- gaseous Mg(NH2)⁻, singlet, anion of: amidomagnesium: ωB97X-D3(BJ) Mg-N internuclear distance 1.983 Å
- gaseous Mg(NMe2)2: PBE0-D3(BJ) d_Mg-N (central atom-ligand bond) 1.894 Å, intrinsic atomic orbital partial charge on the central magnesium 1.62 e, Q<sub>Bader</sub> of the central Mg 1.68 e